Computed values

Formula; Symmetry; Case; Method; DOS within ~0.4 eV of E_F [states/eV per atom]
MoWO4; Pc; -; DFT-PBE; 0.363
TiTaNbC3; P-3m1; P-3m1 order with 0% unlike pairs; DFT-PBE; 0.303